Computed values

At the DFT (r2SCAN) level, Pt substituting for Ir (site 1 of 2) in Hf2Ir2CoNiAl2 [P-4m2] (1 in 8) (remark: doubtful) shows a mean density of states in a window of roughly ±0.4 eV centred on EF of 0.362 states/eV per atom, a spin polarization near the Fermi level of 33.90 %, a cell spin magnetic moment of 5.377 μ_B and a maximum local spin moment of 1.480 μ_B.

According to DFT (r2SCAN), PbNbTa7 [Imm2, #44] (remark: doubtful: the cells may differ in a second way, such as a distortion that only some of them made, so their differences needn't come from the stated change) has a mean density of states in a window of roughly ±0.4 eV centred on EF of 0.815 states/eV per atom and an alloy formation enthalpy from the I4/mmm parent compounds Nb8Pb and Ta8Pb of -2.553 meV per atom.